First-principles data

formula, symmetry, case, theory, remark, result
SiH3Cl adsorbate on a bare m-HfO2(-111) slab, -, "coverage 0.76 per nm², intact", r²SCAN+rVV10, "partly dissociated, with a bond stretched by over 18%; at best metastable, as a reacted form is lower in r2SCAN+rVV10", length of the shortest adsorbate-to-surface Cl-Hf bond 2.55 Å; length of the shortest adsorbate-to-surface H-Hf bond 2.02 Å; length of the shortest adsorbate-to-surface Si-O bond 1.71 Å; largest Δr(Si–Cl) upon adsorption 0.537 Å; largest Δr(Si–H) upon adsorption 0.121 Å
clean (-111) face of ZrO2 in the monoclinic phase, -, "surface Zr atom (bonded to 6 O, and to O of the adsorbate; 1.4 Å below the adsorbate-free surface's top heavy atom; one of 2 alike) beside intact adsorbed O3, coverage 0.75 per nm²", r²SCAN on r²SCAN+rVV10 geometries, -, "Zr Bader charge (ground state) 2.63 e; Bader atomic charge q(Zr) in the core-hole final state, hole charge counted 2.67 e; range of initial-state Zr 3d5/2 core-level shifts among like atoms (max − min) 0.25 eV"
first transition state in the aqueous cleavage of the Si-Si bond of Si(OH)3-Si(OH)3 (a cluster model of silicon) by F⁻, -, "3 further explicit waters, etchant at 1 mol/L, associative path; at this point: Si-F forms", ωB97M-V/SMD//B3LYP-D4, -, WBI of the Si–Si bond to the leaving group 0.80; central Si atomic charge (IAO) 1.43 e; IAO-derived partial atomic charge on the Si being displaced 1.45 e; Si-F WBO (bond being formed) 0.23
Cl on S's site beside Cl on S's site in the same plane in free-standing monolayer 2H-MoS2, -, -, rev-vdW-DF2, not checked against measurements, "binding energy (neutral defects, energy released on pairing) 0.28 eV"
zirconium nitride, Fm-3m, "substitutional vanadium impurity at the Zr site, rich limits set by the pure elements or spontaneous vacancies, ignoring other compounds", PBEsol on r²SCAN geometries, not checked against measurements, "V impurity formation energy in the Zr-rich limit, referenced to bulk V 1.76 eV; V impurity formation energy in the N-rich limit, referenced to bulk V -1.21 eV"
ditungsten carbide, P-31m, "F interstitial (F_i), most stable site, F next to 8 C and 6 W", r2SCAN, -, Bader charge on F -0.84 e; volume of the F atom's Bader basin 8.7 Å^3
reaction Sc(Me-amd)Cp2* → Sc(Me-amd)(Cp)* + (Cp)* on Al/Sc-terminated Al3Sc(111) precovered with 2.0 (Cp) per nm², -, "2.03 nm² cell, Me-amd: N,N'-dimethylacetamidinate", harmonic transition-state theory on optB88-vdW//rev-vdW-DF2, "the same calculation in rev-vdW-DF2 missed its lab check on clean surfaces' barriers; the path may rise further; any barrier to entering the layer is left out; only an estimate, as no saddle converged; may be too fast, as any rise to the separated fragments isn't counted", decadic logarithm of the reactive sticking coefficient at 300 °C in the absence of blocking by the layer -1.8
zinc blende silicon carbide, -, "substitutional N impurity at the C site adjacent to a substitutional B impurity at the Si site (N_C–B_Si), 3C polytype, charge 0, C3v symmetry", r2SCAN, -, ⟨d(B–C)⟩ over 3 C neighbors of the defect B 1.661 Å; ⟨d(N–Si)⟩ over 3 Si neighbors of the defect N 1.805 Å; total spin magnetic moment 0 Bohr magnetons
V_O–H complex near the a-Al2O3/a-InGaZnO4 interface, -, 1.2 Å into the amorphous Al2O3 from interface 1, r2SCAN, one site in one model; the defect moves or rebonds away from this site; a lower structure may be missing; the passivant doesn't stay bonded at the defect; includes a wider rearrangement of the stack; its depth differs with its charge; not checked against measurements, "binding energy (positive if bound) relative to interstitial H 5.2 Å into the amorphous Al2O3, Fermi level at the VBM of amorphous InGaZnO4 0.11 eV; H dissociation energy to interstitial H 5.2 Å into a-Al2O3, E_F at mid-gap of a-InGaZnO4 0.11 eV; E_B, positive when bound, relative to interstitial H 5.2 Å deep in amorphous Al2O3, E_F = E_CBM of amorphous InGaZnO4 0.11 eV"
Zr at the Σ13 (431)[-111] symmetric tilt grain boundary in bcc Mo, -, one solute atom per 1.01 nm², PBEsol, only its sign in r2SCAN was checked against measurements, "Rice-Wang embrittlement energy per solute atom, signed negative for embrittlers and positive for cohesion enhancers, solute not redistributed after cleavage -0.12 eV"
reaction Ir(MeCp)(cod)* + O* → Ir(cyclo[CCH2CH2CHCHCH2CH2CH])(MeCp)* + OH* on Ir(211) precovered with 7.7 O per nm², -, "1.82 nm² cell, cod: 1,5-cyclooctadiene", RPBE//rev-vdW-DF2, an adsorbed state may be short-lived, "E_TS − E_IS, with the reactants adsorbed separately as the initial state 1.53 eV"
monoclinic gallium(III) oxide, -, "substitutional Ti impurity at the Ga site adjacent to a substitutional Al impurity at the Ga site (Ti_Ga–Al_Ga), charge 0, spin 1/2, on the Ga site with 6 O at a mean 2.00 Å and the Ga site with 6 O at a mean 2.00 Å, about C1 symmetry, nucleus: Al with 6 O at 1.87 to 2.00 Å, part of the defect, 3.04 Å from the atom with the most spin", DD-PBE0 on HSE06 geometries, -, ²⁷Al C_Q -1.91 MHz; atomic spin population (Voronoi partitioning) 0.004 electrons
unpassivated In0.5Ga0.5As(110) surface, -, "etch step *GaCl + HCl(g) → *GaCl-Cl + H (on 1 As), where Cl is shared with In (HCl splitting its H-Cl bond; once the site has reacted with 1 HCl), 1.46 nm² cell", HSE06-D3(BJ)//r²SCAN+rVV10, not checked against measurements; the alloy is an ordered stand-in, adsorption energy of the pre-reaction complex (negative if exothermic) -0.79 eV; energy of reaction (infinitely separated reactants to product) -0.38 eV
gallium arsenide, -, "Fe interstitial (Fe_i), charge +2, spin 2, about C3v symmetry, nucleus: As with 1 Fe at 2.48 Å and 4 Ga at 2.51 to 2.55 Å, 2.48 Å from the atom with the most spin, mean of 3 alike", HSE06, -, ⁷⁵As nuclear quadrupole coupling constant -28.0 MHz; EFG asymmetry parameter η 0.88; atomic spin population (Voronoi partitioning) 0.085 electrons; N_s↑ − N_s↓ in the atom's PAW sphere 0.002 electrons; net p-electron spin within the atom's projector augmented-wave sphere 0.043 electrons; integrated d spin density inside the atomic PAW sphere 0.001 electrons
Sb_4 cluster adsorbed on Ag(111), -, unreacted with the surface, r²SCAN+rVV10, this method missed its lab check, flat-lying to heaped or upright conversion energy 1.67 eV
pre-reaction complex of the gas-phase oxidative addition RhCl(CO)2 + SiHCl3 → RhH(SiCl3)Cl(CO)2, -, singlet, ωB97M-V//ωB97X-D3(BJ), not checked against measurements, H − H(separated reactants) at 298 K -63.9 kJ/mol
"aqueous Si(OSiH3)(OH)2-OSiH3 + OH⁻ reaction (Si–O cleavage, SiO2 cluster model)", -, "1 further explicit water, etchant at 1 mol/L, associative path", LC-ωPBE-D3(BJ)/SMD//B3LYP-D4, "this method missed its lab check; with so few waters the separated reactants lie too high, so the etchant seems too reactive", "Gibbs energy change ΔG for forming the prereaction complex from the separated reactants at 25 °C -26.7 kJ/mol; free energy of TS1 (Si–O formation with H transfer) relative to the isolated reactants at 25 °C 27.3 kJ/mol; relative Gibbs energy of the intermediate adduct (25 °C, separated reactants taken as zero) -23.1 kJ/mol; G(TS2) − G(separated reactants) for the Si–O bond-breaking step at 25 °C 6.7 kJ/mol; ΔG(separated reactants → product complex) at 25 °C -28.4 kJ/mol"
a-In-Zn-O (cation ratio In:Zn = 1:3), -, "Zn atom (bonded to 4 O; 2.81 Å from the defect) at an O vacancy holding two H (charge 0; as two H on metals; the missing O was bonded to 3 In and 1 Zn; nearest metals In at 1.7 Å, Zn at 2.3 Å, In at 2.4 Å, In at 2.7 Å and In at 3.6 Å)", r2SCAN, not checked against measurements; a learned potential made the glass; with the core hole its sign may differ, initial-state contribution to the Zn 1s binding energy shift from the average over Zn atoms in the defect-free film -0.18 eV; initial-state Zn 1s core-level binding energy shift relative to the same atom in the defect-free structure -0.01 eV
Si3H8 adsorbed on Ru/Si-terminated CsCl-type RuSi(110) precovered with 6.2 CO per nm², -, 0.97 nm² cell, RPBE//rev-vdW-DF2, the same calculation in rev-vdW-DF2 missed its lab check on clean surfaces; it may split as it lands, ΔE_ads (negative for stable adsorption) 0.21 eV
bixbyite indium(III) oxide, Ia-3, "substitutional Zn impurity at the In site adjacent to a substitutional Zn impurity at the In site (Zn_In–Zn_In), charge -1, spin 1/2, on the In site with 6 O at a mean 2.18 Å and the In site with 6 O at a mean 2.19 Å, about C1 symmetry, nucleus: Zn with 6 O at 2.07 to 2.25 Å, part of the defect, 2.07 Å from the atom with the most spin", DD-PBE0 on HSE06 geometries, this charge is never the stable one; the isotropic part lacks core polarization, ⁶⁷Zn isotropic hyperfine interaction A_iso -25.3 MHz; ⁶⁷Zn anisotropic hyperfine constant b (A∥ = a + 2b) 1.76 MHz
titanium monosilicide, Pnma, "Co diffusion by exchange with a vacancy, on Ti's site, paired with a vacancy of Ti, axes b < c < a", r2SCAN, this method missed its lab check, E_a for diffusion at constant c_v 2.83 eV
TiN(001)/m-ZrO2(010)/TiN(001) (+5.5 O/nm²), -, O atom (bonded to 1 Al at 1.71 Å and 2 Zr at 1.99 to 2.74 Å; bonded to the added Al; 2.1 Å into the monoclinic ZrO2(010) from the electrode's outer plane) at Al on Ti's site (1.0 Å outside the electrode's outer plane) in a stack, PBEsol ΔSCF on r²SCAN geometries, atoms' shifts narrowly missed their lab check; one small model of the interface; atoms move off their sites; the oxide's binding energies are probably too high, "O 1s BE (vs. E_F, calibrated to one measured line) 530.34 eV"
Br-modified Al(110) (6.7 Br nm⁻² added to the bare surface), -, "recoil ejection of Al from the surface, kick along the outward normal to the Al atom, which has 7 Al-Al and 2 Al-Br bonds to the surface and lies 2.24 Å below the highest atom, 0.90 nm² cell at 0 K", RPBE on r²SCAN geometries, the same calculation in r2SCAN missed its lab check on differences between elements' cohesive energies, neutral Al removal energy at frozen geometry 3.55 eV
lone Co ad-atom on Zr(0001), -, -, PBEsol, "the same calculation in r2SCAN+rVV10 missed its lab check on metal adatoms; the adatom is metastable, as it's lower once it enters or rearranges the surface; functionals disagree on its spin", energy of adsorption from the free atom (negative for stable adsorption) -5.549 eV